Formula  Space group  Case  Method  Remark  Result
a-Al₂O₃ on a-InGaZnO₄  -  O atom (bonded to 3 Al at 1.77 to 2.00 Å; 2.2 Å from the defect's centre; 5.4 Å into the amorphous Al2O3 from the interface) at an O vacancy (charge +2; 5.1 Å into the amorphous Al2O3 from the interface) in a stack  HSE06 ΔSCF  atoms' shifts narrowly missed their lab check; one small model of the interface; includes a wider rearrangement of the stack  XPS binding-energy shift of O 1s from the same atom's defect-free value 1.07 eV
Al-doped HfO₂/SiO₂ dielectric stack on the (001) surface of silicon  -  O atom (bonded to 2 Si at 1.66 to 1.68 Å and 1 Hf at 2.74 Å; 0.8 Å into the amorphous SiO2 from the SiO2/HfO2 interface nearest the channel's lower face) in a stack  PBEsol ΔSCF on HSE06 geometries  atoms' shifts narrowly missed their lab check; one small model of the interface  O 1s photoelectron peak shift in binding energy, zeroed at the mean line within the amorphous SiO₂ film on the channel's upper side 0.75 eV; O 1s core-level shift in the initial-state approximation, relative to the average for atoms inside the amorphous SiO₂ covering the top face of the channel 1.03 eV; final-state term of ΔBE(O 1s) vs. avg. BE inside a-SiO₂ on the channel's top side -0.28 eV
alpha-quartz SiO2  P3221  F on O's site, charge +1, atom: O with 2 Si at 1.58 to 1.64 Å, 2.6 Å from the defect  r2SCAN ΔSCF  such values missed their lab check  O 1s XPS chemical shift relative to the defect-free host 1.54 eV; O 1s BE shift due to initial-state effects, relative to the perfect lattice 1.54 eV; screening contribution to the O 1s binding-energy shift with respect to the pristine crystal 0.00 eV
amorphous mixed oxide of indium, gallium and zinc in the atomic proportions 1:1:2  -  O atom (neighbours Zn at 1.95 Å (which has 5 O), Zn at 1.96 Å (4 O), Zn at 2.07 Å (4 O), In at 2.20 Å (4 O); 3.38 Å from the defect) at an O vacancy (charge 0; the missing O was bonded to 2 In and 2 Zn; nearest metals Zn at 1.7 Å, In at 1.7 Å, In at 2.3 Å, Zn at 3.0 Å and Ga at 3.5 Å)  HSE06 ΔSCF on r2SCAN geometries  not checked against measurements; a learned potential made the glass; the structure isn't a minimum in HSE06  O 1s core-level binding energy shift relative to the O average in the defect-free film -0.11 eV
bare monoclinic HfO2(-111)  -  O atom (bonded to H and C, and to Hf of the surface; donating an H bond to O) of intact adsorbed EtOH, coverage 0.76 per nm²  PBEsol ΔSCF on r2SCAN+rVV10 geometries  not checked against measurements  core-level O 1s binding-energy shift (relative to O bonded to H and C in gaseous EtOH) -1.02 eV
amorphous mixed oxide of indium, gallium and zinc in the atomic proportions 2:1:1  -  O atom (neighbours In at 2.01 Å (which has 5 O), In at 2.12 Å (4 O), In at 2.15 Å (6 O); 3.02 Å from the defect) at an O vacancy (charge 0; the missing O was bonded to 3 In and 1 Ga; nearest metals In at 1.8 Å, Ga at 1.9 Å, In at 2.6 Å, In at 3.4 Å and In at 3.6 Å)  LAK ΔSCF on r2SCAN geometries  not checked against measurements; a learned potential made the glass  O 1s core-level binding energy shift relative to the O average in the defect-free film -0.61 eV
indium zinc oxide (amorphous, 2 In per 1 Zn)  -  O atom (of a hydroxyl; neighbours Zn at 2.04 Å (which has 4 O), In at 2.21 Å (6 O), In at 2.27 Å (5 O); H at 0.981 Å; 0.98 Å from the defect) at interstitial H (charge +1; as a hydroxyl; nearest metals Zn at 2.4 Å, Zn at 2.5 Å, In at 2.6 Å, In at 2.7 Å and In at 2.9 Å)  LAK ΔSCF on r2SCAN geometries  a learned potential made the glass; without the cell's charged background, about 0.2 eV higher per unit of positive charge  O 1s core-level binding energy shift relative to the O average in the defect-free film 2.41 eV
fluorinated hexagonal La2O3(0001), with 15.0 F per nm²  -  surface O atom (bonded to 3 La; 2.8 Å below the surface's top heavy atom; one of 2 alike)  HSE06 ΔSCF on r2SCAN+rVV10 geometries  its lab check passed, but had no case like this; one of several forms of this termination; the surface is metastable, as it has a lower form; the substrate's O line converged slowly; a little less sure, as it converged slowly  O 1s CLS relative to the substrate component -0.36 eV
amorphous HfO₂ film with TiN(001) top and bottom electrodes and 5.2 × 10¹⁴ cm⁻² of extra oxygen  -  added O atom (bonded to 5 Ti at 2.07 to 2.26 Å; in the electrode's outer plane) at O on N's site (in the electrode's outer plane) in a stack  PBEsol ΔSCF on r2SCAN geometries  atoms' shifts narrowly missed their lab check; one small model of the interface; the stack has a lower, rebuilt form; the shift's zero is unsure by a few tenths of an eV  O 1s core-level shift (CLS) referenced to the average binding energy 3 to 5.5 Å from the metal in amorphous HfO₂ with the defect absent 0.53 eV; O 1s initial-state BE shift relative to the average for atoms between 3 and 5.5 Å from the metal in pristine amorphous HfO₂ 1.43 eV; O 1s final-state shift relative to the mean line of defect-free amorphous HfO₂ between 3 and 5.5 Å from the metal -0.90 eV
β-Si₃N₄(0001) slab terminated by 6.0 NH₂ and 6.0 NH per square nanometer of surface  -  O atom (in C13H17HfO; bonded to C and Hf; accepting an H bond from N) of the adsorbed product of the step N-H* + Hf(MeCp)2Me(OMe) → N-Hf(MeCp)2(OMe)* + CH4, adsorbate coverage of 0.67 per nm²  PBEsol ΔSCF on r2SCAN+rVV10 geometries  not checked against measurements; the product may have lower forms  core-level O 1s binding-energy shift (relative to O bonded to C and Hf in gaseous Hf(MeCp)2Me(OMe)) -0.90 eV
clean anatase TiO₂(101) surface  -  O atom (in C5HF6O2; bonded to C, and to Ti of the surface; one of 2 alike) of reacted hexafluoroacetylacetone (enol) (split into C5HF6O2 (on Ti) and H (on O)), adsorbate coverage of 0.86 per nm²  PBEsol ΔSCF on r2SCAN+rVV10 geometries  not checked against measurements; other products may be lower  core-level O 1s binding-energy shift (relative to O bonded to C in gaseous Hhfac) -1.58 eV
indium gallium oxide (amorphous, 1 In per 2 Ga)  -  O atom (of a hydroxyl; neighbours In at 2.09 Å (which has 5 O), In at 2.15 Å (6 O); H at 0.977 Å; 0.98 Å from the defect) at an O vacancy holding two H (charge +2; as one H on metal and a hydroxyl; the missing O was bonded to 1 In and 2 Ga; nearest metals Ga at 1.8 Å, In at 2.1 Å, Ga at 2.2 Å, In at 3.3 Å and Ga at 3.6 Å)  HSE06 ΔSCF on r2SCAN geometries  a learned potential made the glass; the structure isn't a minimum in HSE06; without the cell's charged background, about 0.2 eV higher per unit of positive charge  O 1s core-level binding energy shift relative to the O average in the defect-free film 0.67 eV
adsorbate-free Mo(110)  -  O atom (bonded to C and Si, and to Mo of the surface; one of 2 alike) of intact adsorbed Si(OEt)4, adsorbate coverage of 0.89 per nm²  r2SCAN ΔSCF on r2SCAN+rVV10 geometries  not checked against measurements; partly dissociated, with a bond stretched by over 18%  core-level O 1s binding-energy shift (relative to O bonded to C and Si in gaseous Si(OEt)4, after adding the adsorbate-free surface's work function) -0.94 eV; initial-state part of the O 1s shift (relative to O bonded to C and Si in gaseous Si(OEt)4, after adding the adsorbate-free surface's work function) 1.84 eV; final-state (screening) part of the O 1s shift (relative to O bonded to C and Si in gaseous Si(OEt)4, after adding the adsorbate-free surface's work function) -2.78 eV
InGaZnO₄ (amorphous, quench rate = 270 K/ps)  -  O atom (neighbours Ga at 1.86 Å (which has 5 O), In at 2.16 Å (6 O), In at 2.22 Å (5 O); 2.62 Å from the defect) at interstitial H (charge -1; as H on metal; nearest metals Zn at 1.6 Å, In at 2.1 Å, Ga at 2.3 Å, Ga at 2.9 Å and Ga at 3.0 Å)  r2SCAN ΔSCF  not checked against measurements; a learned potential made the glass; usually not the lowest form at this charge; without the cell's charged background, about 0.2 eV higher per unit of positive charge  O 1s core-level binding energy shift relative to the O average in the defect-free film -0.19 eV
amorphous Al2O3 on bixbyite In2O3(001)  -  O atom (bonded to 4 In at 2.11 to 2.26 Å; 2.4 Å into the bixbyite In2O3 from the interface) in a stack  HSE06 ΔSCF  atoms' shifts narrowly missed their lab check; one small model of the interface  core-level O 1s binding-energy shift (relative to the mean line inside the bixbyite In2O3) 0.02 eV
a-HfO₂/a-SiO₂ stack (model 2)  -  O atom (bonded to 1 Si at 1.61 Å and 1 Hf at 1.95 Å with an angle of 145°; 0.7 Å into the amorphous HfO2 from the interface) in a stack  r2SCAN ΔSCF on HSE06 geometries  atoms' shifts narrowly missed their lab check; one small model of the interface  core-level shift (CLS) of O 1s from its mean binding energy at interior sites of the amorphous HfO₂ -0.15 eV
amorphous Al₂O₃ film with TiN(001) top and bottom electrodes and 5.2 × 10¹⁴ cm⁻² of extra oxygen  -  O atom (bonded to 3 Al at 1.89 to 2.05 Å and 1 Ti at 2.21 Å; 2.3 Å from the defect's centre; 2.1 Å into the amorphous Al2O3 from the electrode's outer plane) at an O vacancy (3.9 Å into the amorphous Al2O3 from the electrode's outer plane) in a stack  PBEsol ΔSCF on r2SCAN geometries  atoms' shifts narrowly missed their lab check; one small model of the interface; the stack has a lower, rebuilt form; the shift's zero is unsure by a few tenths of an eV  O 1s core-level shift (CLS) referenced to the average binding energy 3 to 5.5 Å from the metal in amorphous Al₂O₃ with the defect absent -0.14 eV; O 1s initial-state BE shift relative to the average for atoms between 3 and 5.5 Å from the metal in pristine amorphous Al₂O₃ 0.72 eV; O 1s final-state shift relative to the mean line of defect-free amorphous Al₂O₃ between 3 and 5.5 Å from the metal -0.86 eV
bare NiAl(110)  -  O atom (bonded to O, and to Al and Ni of the surface; one of 2 alike) of intact adsorbed O3, coverage 1.08 per nm²  RPBE ΔSCF on r2SCAN+rVV10 geometries  not checked against measurements; at best metastable, as a reacted form is lower  O 1s core-electron binding energy shift (ΔCEBE) from O-bound O in O₃ vapor, vacuum-referenced by adding the adsorbate-free surface's work function -5.55 eV
clean monoclinic ZrO₂(1̄11) slab  -  O atom (bonded to H and C, and to Zr of the surface; donating an H bond to O) of intact adsorbed MeOH, adsorbate coverage of 0.75 per nm²  r2SCAN ΔSCF on r2SCAN+rVV10 geometries  not checked against measurements  O 1s core-electron binding energy shift (ΔCEBE) relative to O bonded to H and C in an isolated methanol molecule -1.31 eV; initial-state part of the O 1s shift (relative to O bonded to H and C in gaseous MeOH) 1.09 eV; final-state (screening) part of the O 1s shift (relative to O bonded to H and C in gaseous MeOH) -2.40 eV
clean Si-Co-Si trilayer-terminated CoSi₂(111)  -  O atom (bonded to N, and to Si of the surface) of intact adsorbed NO, adsorbate coverage of 0.91 per nm²  RPBE ΔSCF on r2SCAN+rVV10 geometries  not checked against measurements  EB(O 1s) + Φ(adsorbate-free surface) − EB(O 1s of O bonded to 2 H in gas-phase H₂O) -3.67 eV
indium zinc oxide (amorphous, 1 In per 3 Zn)  -  O atom (neighbours Zn at 2.02 Å (which has 4 O), Zn at 2.03 Å (4 O), Zn at 2.08 Å (4 O), In at 2.17 Å (6 O)), quenched structure 4, no defects  HSE06 ΔSCF on r2SCAN geometries  not checked against measurements; a learned potential made the glass  O 1s core-level binding energy shift relative to the O average in the defect-free film 0.26 eV
Mo(110)–monoclinic HfO₂(010)–Mo(110) junction with O added at an areal density of 5.6 nm⁻²  -  O atom (bonded to 2 Hf at 2.23 to 2.28 Å and 3 Mo at 2.27 to 2.47 Å; 1.6 Å into the monoclinic HfO2(010) from the electrode's outer plane) in a stack  r2SCAN ΔSCF  atoms' shifts narrowly missed their lab check; one small model of the interface; the shift's zero is unsure by a few tenths of an eV  O 1s XPS chemical shift referenced to the average binding energy of sites 3 to 5.5 Å from the metal in monoclinic HfO₂(010) -0.27 eV
O(2×2)/Ru(0001) surface with hcp-site O at 1/4 ML coverage  -  O atom (in O2Ru; bonded to Ru, and to Ru of the surface) of reacted RuO4 (split into O2Ru (on Ru) and 2 × O (on Ru)), adsorbate coverage of 0.99 per nm²  RPBE ΔSCF on r2SCAN+rVV10 geometries  not checked against measurements; other products may be lower  O 1s core-level shift (CLS) from O bound to Ru in gas-phase RuO₄ after conversion to the vacuum scale by adding the adsorbate-free surface's work function -4.24 eV
gallium zinc oxide (amorphous, 1 Ga per 5 Zn)  -  O atom (of a hydroxyl; neighbours Ga at 1.92 Å (which has 4 O), Zn at 2.01 Å (4 O); H at 0.985 Å; 0.99 Å from the defect) at interstitial H (charge -1; as a hydroxyl; nearest metals Ga at 2.4 Å, Zn at 2.5 Å, Zn at 2.5 Å, Zn at 2.6 Å and Zn at 3.0 Å)  r2SCAN ΔSCF  a learned potential made the glass; it may ionize in a larger cell; metals trap two of the electrons, and in HSE06 such forms are almost never as stable as charge +1; includes a lasting rearrangement of the glass; without the cell's charged background, about 0.2 eV higher per unit of positive charge  O 1s core-level binding energy shift relative to the O average in the defect-free film 0.81 eV
adsorbate-free Cu(111)  -  O atom (bonded to C, and to Cu of the surface; accepting an H bond from O) of intact adsorbed hexafluoroacetylacetone (enol), adsorbate coverage of 1.14 per nm²  RPBE ΔSCF on r2SCAN+rVV10 geometries  not checked against measurements  core-level O 1s binding-energy shift (relative to O bonded to C in gaseous Hhfac, after adding the adsorbate-free surface's work function) -3.53 eV
bare Si(100), with buckled dimers (p(2×2))  -  O atom (bonded to C and Ti, and to Si of the surface; one of 2 alike) of intact adsorbed Ti(OMe)4, coverage 0.85 per nm²  r2SCAN ΔSCF on r2SCAN+rVV10 geometries  not checked against measurements  core-level O 1s binding-energy shift (relative to O bonded to C and Ti in gaseous Ti(OMe)4) 1.06 eV; initial-state part of the O 1s shift (relative to O bonded to C and Ti in gaseous Ti(OMe)4) 2.87 eV; final-state (screening) part of the O 1s shift (relative to O bonded to C and Ti in gaseous Ti(OMe)4) -1.81 eV
amorphous In-Ga oxide (In:Ga = 3:1)  -  O atom (neighbours In at 2.08 Å (which has 4 O), In at 2.09 Å (5 O), In at 2.63 Å (6 O); 3.28 Å from the defect) at an O vacancy (charge 0; the missing O was bonded to 3 In and 1 Ga; nearest metals In at 1.9 Å, In at 2.2 Å, In at 2.5 Å, Ga at 3.1 Å and Ga at 3.5 Å)  HSE06 ΔSCF on r2SCAN geometries  not checked against measurements; a learned potential made the glass; it may ionize in a larger cell; includes a lasting rearrangement of the glass  O 1s core-level binding energy shift relative to the O average in the defect-free film -1.61 eV
Al₂O₃/Al₀.₂₅Ga₀.₇₅N(0001) stack  -  O atom (bonded to 3 Al at 1.71 to 1.87 Å; 2.7 Å from the defect's centre; 5.2 Å into the amorphous Al2O3 from the interface at the Ga face (0001) of Al0.25Ga0.75N) at an O vacancy (charge +1; spin moment 1 μB; 3.2 Å into the amorphous Al2O3 from the interface at the N face (000-1) of Al0.25Ga0.75N) in a stack  HSE06 ΔSCF  atoms' shifts narrowly missed their lab check; one small model of the interface; the glass has partly ordered; the mean of any spin-split line  O 1s core-electron binding energy shift (ΔCEBE), zeroed at the interior average of the amorphous Al₂O₃ film without the defect 0.88 eV
orthorhombic Hf₀.₅Zr₀.₅O₂(100) film on an amorphous SiO₂ substrate  -  O atom (bonded to 1 Si at 1.70 Å, 1 Zr at 2.06 Å and 1 Hf at 2.20 Å; 2.2 Å from the defect's centre; 0.1 Å into the amorphous SiO2 from the interface) at an O vacancy (charge -2; 0.3 Å into the orthorhombic Hf0.5Zr0.5O2 from the interface) in a stack  HSE06 ΔSCF  atoms' shifts narrowly missed their lab check; one small model of the interface; the alloy is an ordered stand-in  XPS binding-energy shift of O 1s from the same atom's defect-free value -1.36 eV
amorphous mixed oxide of indium, gallium and zinc in the atomic proportions 5:1:3  -  O atom (of a hydroxyl; neighbours Zn at 2.01 Å (which has 4 O), In at 2.17 Å (5 O), In at 2.30 Å (6 O); H at 1.002 Å; 1.0 Å from the defect) at interstitial H (charge +1; as a hydroxyl; nearest metals Zn at 2.2 Å, Ga at 2.5 Å, In at 2.7 Å, In at 2.7 Å and In at 2.7 Å)  r2SCAN ΔSCF  a learned potential made the glass; the structure isn't a minimum in HSE06; without the cell's charged background, about 0.2 eV higher per unit of positive charge  O 1s core-level binding energy shift relative to the O average in the defect-free film 1.45 eV
amorphous mixed oxide of indium, gallium and zinc in the atomic proportions 3:2:1  -  O atom (of a hydroxyl; neighbours Zn at 2.05 Å (which has 5 O), In at 2.16 Å (6 O), In at 2.63 Å (6 O); H at 0.975 Å; 0.97 Å from the defect) at interstitial H (charge +1; as a hydroxyl; nearest metals Zn at 2.4 Å, Ga at 2.5 Å, In at 2.6 Å, In at 2.9 Å and Ga at 3.0 Å)  r2SCAN ΔSCF  a learned potential made the glass; without the cell's charged background, about 0.2 eV higher per unit of positive charge  O 1s core-level binding energy shift relative to the O average in the defect-free film 1.18 eV
SiO₂/4H-SiC stack with (0001) and (000-1) interfaces (model 2)  -  O atom (bonded to 2 Si at 1.61 Å with an angle of 138°; 5.4 Å into the amorphous SiO2 from the interface at the C face (000-1) of 4H-SiC) in a stack  PBEsol ΔSCF on HSE06 geometries  atoms' shifts narrowly missed their lab check; one small model of the interface  core-level shift (CLS) of O 1s from its mean binding energy at interior sites of the amorphous SiO₂ -0.13 eV; initial-state shift ΔEB of the O 1s level relative to its mean in the interior of the amorphous SiO₂ -0.12 eV; O 1s binding-energy shift due to final-state effects (reference: average line inside the amorphous SiO₂ film) -0.01 eV